DFT results

When tetragonal Sc$_2$MoMn in No. 99 is calculated with r2SCAN meta-GGA, the interband ε2 (0.5 eV) is 51, the interband ε2 (0.75 eV) is 47, the interband ε2 (1 eV) is 47, the interband ε2 (1.25 eV) is 39, the interband ε2 (1.5 eV) is 30 and the interband ε2 (2 eV) is 19.
When NaNiRhCl6 in P-31c is calculated with r2SCAN+U, the effective density of valence states at 300 K is 7e+20 per cm³, the distance to the next valence band of its spin is 0.00 eV and the distance to the valence top of the other spin is 0.03 eV.
We ran r2SCAN meta-GGA on orthorhombic MgPdAuGa in No. 47 and found that its nearest neighbours (Mg–Au) is 2.75 Å and its nearest neighbours (Pd–Ga) is 2.75 Å.
We ran r2SCAN+U on monoclinic Ba$_6$La$_2$Co$_4$O$_{15}$ in No. 9 and found that its volume is 16.0 Å³ per atom.
We ran r2SCAN+rVV10 on Ag2CrTe4 in Imma and found that its electrons per atom (filled shells, Ag 4d) is 9.8, its band centre from the Fermi level (filled shells, Ag 4d) is -4.79 eV, its electrons per atom (filled shells, Cr 3d) is 4.9, its band centre from the Fermi level (filled shells, Cr 3d) is -2.21 eV, its electrons per atom (filled shells, Te 5s) is 1.8 and its band centre from the Fermi level (filled shells, Te 5s) is -11.32 eV.
When tetragonal Na$_3$Hg$_2$ in No. 136 is calculated with r2SCAN meta-GGA, the mean Bader charge (Na) is 0.74 e and the mean Bader charge (Hg) is -1.11 e.
We ran r2SCAN meta-GGA on orthorhombic CuScSnS$_3$ in No. 63 and found that its quadrupole coupling size (Sc) is 4.86 MHz, its highest NQR line (Sc) is 1.04 MHz, its field gradient Vzz (Sn) is 4.08 ×10²¹ V/m² and its field gradient's asymmetry (Sn) is 0.84.
We ran r2SCAN meta-GGA on monoclinic Sc$_6$As$_2$TeSe$_3$ in No. 12 and found that its interband ε2 (3 eV) is 6.4 and its interband ε2 (5 eV) is 9.0.